First-principles data

With r²SCAN, we obtain for an O vacancy in a stack of amorphous HfO2 between TiN(111) electrodes with 5.2 more O per nm² (3.6 Å from the electrode's outer plane at interface 1, in the amorphous HfO2, at a site bonded to 4 Hf, 8.6×10¹³ per cm²) (remark: one site in one model; includes a wider rearrangement of the stack; not checked against measurements) a formation energy at the metal gate Fermi level, chemical potential from O2 molecules of 6.05 eV, an oxygen scavenging energy of this site, with the O ending as an interstitial in the electrode interior (negative = favorable) of 7.15 eV, a reaction energy for O scavenging from this site by an existing N vacancy in the electrode (negative = exothermic) of 1.16 eV and a segregation energy of this site's O to the nearer interface (negative = segregation favored) of 0.31 eV. With HSE06-D3(BJ)//r2SCAN+rVV10, we obtain for the etch step (*Si)2SiCl2 + HCl(g) → (*Si)SiCl3 + *SiH (HCl breaking the Si-Si back bond; once the site has reacted with 1 HCl) on (2×1) Si(100) with H on every dimer atom, one each (1.18 nm² surface cell) (remark: not checked against measurements; other bonds change too) an E(product) − E(separated reactants) of 1.04 eV.